HfZr4NbN6 (space group Cm), (001) plane strained biaxially by +3% / optB86b-vdW / electronic density of states near the Fermi level (within about 0.4 eV): 0.374 states/eV per atom
ZrNbCN (space group P4mm), +3% strain along the [001] axis, no transverse cell relaxation / PW91 / electronic density of states near the Fermi level (within about 0.4 eV): 0.400 states/eV per atom
Co3Pt2Si10 (space group I4/mmm) / r2SCAN meta-GGA / electronic density of states near the Fermi level (within about 0.4 eV): 0.215 states/eV per atom
PtPb2 (space group P31m) / WC / electronic density of states near the Fermi level (within about 0.4 eV): 0.539 states/eV per atom
Ti2Mo2SeTe7 (space group P3m1), -2.4% biaxial strain parallel to (0001), zero out-of-plane strain / DFT-LDA / electronic density of states near the Fermi level (within about 0.4 eV): 0.517 states/eV per atom / strain energy: 13.62 meV/atom / direction-averaged in-plane stress σip (positive for tension): -3.800 GPa
Y3Pd4 (space group R-3), P = 1 GPa / r2SCAN meta-GGA / electronic density of states near the Fermi level (within about 0.4 eV): 0.481 states/eV per atom
Ni3Cu4Al5 (space group Cmm2) / GGA-PBE / electronic density of states near the Fermi level (within about 0.4 eV): 0.460 states/eV per atom
WTe2 (space group Pmn21), -2% uniaxial strain along [010] / GGA-PBE / electronic density of states near the Fermi level (within about 0.4 eV): 0.260 states/eV per atom
AgCu2Al (space group P3m1) / GGA-PBEsol (remark: doubtful) / electronic density of states near the Fermi level (within about 0.4 eV): 0.255 states/eV per atom
Sn2Si4C3Ge3 (space group P3m1) / DFT-LDA / electronic density of states near the Fermi level (within about 0.4 eV): 0.193 states/eV per atom
Cr3MoO12 (space group P4) / GGA-PBE (remark: doubtful) / electronic density of states near the Fermi level (within about 0.4 eV): 0.095 states/eV per atom
Mo2Ga5 (space group P4/mbm), strained +3.6% in shear between [100] and [001] / optB88-vdW / electronic density of states near the Fermi level (within about 0.4 eV): 0.497 states/eV per atom
Nb2TiVO8 (space group Cm), -2.4% biaxial strain in the (001) plane / GGA-PBE / electronic density of states near the Fermi level (within about 0.4 eV): 0.368 states/eV per atom / spin polarization near EF: 65.08 % / maximum local spin moment: 1.587 Bohr magnetons
Nb4S5Se3 (space group P3m1), (0001) plane strained biaxially by +2% / r2SCAN+D3(BJ) (remark: doubtful) / electronic density of states near the Fermi level (within about 0.4 eV): 0.689 states/eV per atom
Bi7AsSe4 (space group P3m1) / PBE+D4 / electronic density of states near the Fermi level (within about 0.4 eV): 0.377 states/eV per atom
CaFe2S4 (space group I41/amd), at 6 GPa / revPBE (remark: doubtful: the average over energy may be far from the value at the Fermi level itself, and can even change the other way) / electronic density of states near the Fermi level (within about 0.4 eV): 0.541 states/eV per atom